1. 4H-SiC in P63mc, N on C's site next to a vacancy of Si, 4H polytype, charge -1, spin 1, on the hexagonal site of C and the quasi-cubic site of Si, about Cs symmetry: DD-PBE0 on HSE06 geometries (remark: such values missed their lab check; not corrected for spin contamination) spin-spin contribution to the zero-field splitting D 1814 MHz, magnitude of the transverse zero-field splitting from dipolar spin-spin coupling alone 188 MHz